- CuNiRh (No. 44): PET-OMat-S (machine-learned potential) mean atomic volume 12.4 A^3/atom
- Y2Au2SnGe (P3m1), 1 + 1 superlattice: r²SCAN mean atomic volume 22.2 A^3/atom
- SnCsICl2 (No. 123): PBE compression modulus 20 GPa
- AlGa2InAs2P2 (No. 6), superlattice with a 2 + 2 repeat: PBEsol+D3(BJ) hole effective mass mh* harmonically averaged over directions 0.169 m_0